{"compound": "α-cristobalite SiO₂(101) surface with 4.9 single silanol groups per nm²", "system": "band of the La-O stretch of OH bonded to La (one mode per cell) at the reacting site after the step La-O-H* + HfCl4 → La-O-HfCl3* + HCl (earlier: LaCp3 binds at O-H and loses Cp as CpH, then H2O replaces the grafted group's Cp with OH, releasing CpH (twice)), computational cell 1.6 nm² in area", "method": "r2SCAN+rVV10", "remark": "the product may have lower forms; less sure, as it couples to atoms that were held", "participation of the named motion in the band [%]": 72}